{"compound": "orthorhombic tungsten monoboride", "system": "W-site vanadium, substituted fraction x = 1/14", "method": "mBEEF", "remark": "doubtful: it includes the strain energy of another functional's geometry", "substitutional energy [eV]": -1.51}
{"compound": "HfGe3O8", "space_group": "C2/m", "system": "In substituting for Ge (site 2 of 2), 1 in 9", "method": "r2SCAN+D3(BJ)", "substitutional energy [eV]": 2.26}
{"compound": "6H-zinc sulfide", "system": "Zn-site As (AsZn) (site 2 of 3), substituted fraction x = 1/24", "method": "HSE", "remark": "doubtful: it includes the strain energy of another functional's geometry", "substitutional energy [eV]": 4.42}
{"compound": "Ge4Ni3PtSr2", "space_group": "C222, No. 21", "system": "Ni-site Cu (CuNi) (4-fold site), substituted fraction x = 1/9", "method": "HSE", "substitutional energy [eV]": 0.27}
{"compound": "chalcopyrite copper aluminum ditelluride", "system": "Cu-site Ge (GeCu), substituted fraction x = 1/8", "method": "PBEsol+D3(BJ)", "remark": "doubtful: it includes the strain energy of another functional's geometry", "substitutional energy [eV]": 2.29}
{"compound": "rhombohedral perovskite lanthanum aluminate", "system": "La-site Er (ErLa), substituted fraction x = 1/8", "method": "PET-OMat-S (machine-learned potential)", "substitutional energy [eV]": 0.37}
{"compound": "CsH4KPd", "space_group": "I-4m2, No. 119", "system": "Cs-site Rb (RbCs), substituted fraction x = 1/4", "method": "MACE-MPA-0 (machine-learned potential)", "substitutional energy [eV]": -0.09}
{"compound": "fluorite-type platinum dialuminide", "system": "Pt-site Fe (FePt), substituted fraction x = 1/16", "method": "GAM", "substitutional energy [eV]": 2.29}
{"compound": "indium antimonide-I", "system": "Sb-site S (SSb), substituted fraction x = 1/16", "method": "r²SCAN", "substitutional energy [eV]": -0.26}
{"compound": "plutonium trihydride", "space_group": "P-3m1, No. 164", "system": "Pu-site Hf (HfPu), substituted fraction x = 1/12", "method": "r²SCAN", "remark": "doubtful: it includes the strain energy of another functional's geometry", "substitutional energy [eV]": 1.04}
{"compound": "GaGe3Ni4Sc2", "space_group": "P-4m2, No. 115", "system": "Ga-site Cd (CdGa), substituted fraction x = 1/4", "method": "HSE", "substitutional energy [eV]": 1.50}
{"compound": "anti-NiAs-type niobium nitride", "system": "Nb-site As (AsNb), substituted fraction x = 1/24", "method": "MACE-MPA-0 (machine-learned potential)", "substitutional energy [eV]": 5.19}
{"compound": "AlB2-type magnesium diboride", "system": "Mg-site Mo (MoMg), substituted fraction x = 1/8", "method": "HSE", "remark": "doubtful: it includes the strain energy of another functional's geometry", "substitutional energy [eV]": -0.79}
{"compound": "Ta2Nb2W7Mo", "space_group": "P3m1", "system": "Hf substituting for Nb (14-fold site), 1 in 6", "method": "HSE", "substitutional energy [eV]": 0.81}
{"compound": "S8TaW3", "space_group": "Imm2, No. 44", "system": "S-site As (AsS) (site 4 of 4), substituted fraction x = 1/16", "method": "rVV10", "substitutional energy [eV]": 2.21}
{"compound": "GaBP2", "space_group": "P3m1", "system": "Zn substituting for B (site 2 of 2), 1 in 8", "method": "r²SCAN", "substitutional energy [eV]": 0.11}
{"compound": "ordered Cd0.5Zn0.5S", "space_group": "I-4m2, No. 119", "system": "Zn-site Al (AlZn), substituted fraction x = 1/8", "method": "r2SCAN+rVV10", "substitutional energy [eV]": 0.74}
{"compound": "2H-tantalum diselenide", "space_group": "P63/mmc, No. 194", "system": "Se-site C (CSe), substituted fraction x = 1/16", "method": "BEEF-vdW", "substitutional energy [eV]": 2.13}
{"compound": "AgAu6In2Sb", "space_group": "Cm, No. 8", "system": "In-site Sn (SnIn) (10-fold site), substituted fraction x = 1/6", "method": "HSE", "remark": "doubtful: it includes the strain energy of another functional's geometry", "substitutional energy [eV]": 0.40}
{"compound": "Ga2P4Sr3", "space_group": "C2/c, No. 15", "system": "Ga-site Ge (GeGa), substituted fraction x = 1/8", "method": "HSE", "remark": "doubtful: it includes the strain energy of another functional's geometry", "substitutional energy [eV]": 1.66}
{"compound": "AlRhY4", "space_group": "F-43m, No. 216", "system": "Al-site Ge (GeAl), substituted fraction x = 1/4", "method": "PET-OMAD-S (machine-learned potential)", "substitutional energy [eV]": -0.51}
{"compound": "NiAs-type titanium monoselenide", "system": "Ti-site Re (ReTi), substituted fraction x = 1/18", "method": "r²SCAN", "substitutional energy [eV]": 3.72}
{"compound": "IrSrZn2", "space_group": "R3m, No. 160", "system": "Sr-site La (LaSr), substituted fraction x = 1/8", "method": "vdW-DF-C09", "remark": "doubtful: it includes the strain energy of another functional's geometry", "substitutional energy [eV]": -0.50}
{"compound": "cesium tetrachloroaluminate", "space_group": "Pnma, No. 62", "system": "Cl-site S (SCl) (site 1 of 3), substituted fraction x = 1/32", "method": "HSE", "substitutional energy [eV]": 2.89}
{"compound": "LiO6Pb2Ru", "space_group": "P21/c, No. 14", "system": "O-site S (SO) (site 3 of 3), substituted fraction x = 1/24", "method": "HSE", "remark": "doubtful: it includes the strain energy of another functional's geometry", "substitutional energy [eV]": 1.84}
{"compound": "Pb4S2SeTe", "space_group": "P-1, No. 2", "system": "Te-site Bi (BiTe), substituted fraction x = 1/4", "method": "PET-MAD-S 1.6 (machine-learned potential)", "substitutional energy [eV]": 1.50}
{"compound": "AlCuGa2Sr", "space_group": "I-4m2, No. 119", "system": "Ga-site Cd (CdGa), substituted fraction x = 1/10", "method": "PET-MAD-S 1.6 (machine-learned potential)", "substitutional energy [eV]": 0.65}
{"compound": "Co5Pt7", "space_group": "Cm, No. 8", "system": "Co-site Ir (IrCo) (site 4 of 5), substituted fraction x = 1/15", "method": "PET-OMat-S (machine-learned potential)", "substitutional energy [eV]": 0.31}
{"compound": "cubic perovskite rubidium cadmium fluoride", "system": "Cd-site Ag (AgCd), substituted fraction x = 1/7", "method": "WC", "remark": "doubtful: it includes the strain energy of another functional's geometry", "substitutional energy [eV]": 3.42}
{"compound": "Ag4Al3", "space_group": "I4mm", "system": "Pb substituting for Al (site 1 of 3), 1 in 15", "method": "mBEEF", "remark": "doubtful: it includes the strain energy of another functional's geometry", "substitutional energy [eV]": 0.87}
{"compound": "HfNb2Mo3N6", "space_group": "P312", "system": "Ta substituting for Nb (site 2 of 2), 1 in 6", "method": "LAK", "remark": "doubtful: it includes the strain energy of another functional's geometry", "substitutional energy [eV]": 0.18}
{"compound": "Ga2La5Ru3", "space_group": "I213, No. 199", "system": "Ga-site Zn (ZnGa), substituted fraction x = 1/8", "method": "GGA-PBEsol", "substitutional energy [eV]": 0.62}